Simulation summary

DFT-r2SCAN run on amorphous InGaZnO₄, O atom (bonded to 1 In and 3 Zn; 3.12 Å from the defect) at an O vacancy (charge +2; the missing O was bonded to 1 Ga and 3 Zn; nearest metals Zn at 2.1 Å, Zn at 2.6 Å, Zn at 2.7 Å, Ga at 2.9 Å and In at 3.5 Å) (remark: not checked against measurements; a learned potential made the glass; without the cell's charged background, about 0.2 eV higher per unit of positive charge; with the core hole its sign may differ) finished: initial-state O 1s binding energy relative to the average for oxygen in the defect-free film = 0.33 eV, initial-state contribution to the O 1s binding energy shift, referenced to the same atom with no defect present = 0.25 eV